Calculated properties

MoPd2 (space group R-3m), (11-20) surface, 11.0 Å film; BLYP; work function 4.09 eV
Ga3Pd2Y3Ge (10-10) (space group No. 189), t_film = 6.4 Å; LDA; work function 3.01 eV
Pd2Cr3 (110) (space group No. 139), t_film = 5.9 Å; GGA-PBEsol (remark: doubtful: the cells may be in different spin or electronic states, so their differences needn't come from the stated change); work function 4.88 eV
BiSnIn (11-20) (space group No. 156), t_film = 6.8 Å; HSE; work function 3.88 eV
Mo2TiHfN4 (010) (space group No. 12), t_film = 7.2 Å; r²SCAN+rVV10; work function 3.42 eV
TaHf3Se4Te4 (space group No. 8), 2D form, 1-layer slab; LDA; work function 5.04 eV
WTa3HfC5 (110) (space group No. 107), t_film = 6.7 Å; GGA-PBEsol; work function 3.64 eV
ScFe4As2 (space group P42/mnm), (100) surface, 6.9 Å film; HSE (remark: doubtful); work function 4.60 eV
Rh2Ir7 (11-20) (space group No. 162), t_film = 4.7 Å; r²SCAN+D3(BJ)+SOC; work function 5.26 eV
Zr8N3O2 (110) (space group No. 12), t_film = 11.0 Å; GGA-PBEsol; work function 3.09 eV
GaHf6P2 (10-10) (space group No. 189), t_film = 6.2 Å; r²SCAN; work function 3.85 eV
NbPt4Pd2, (110) film, about 11 Å thick (on the ordered crystal's own axes), with Au for the outermost Pd; LDA; work function 5.40 eV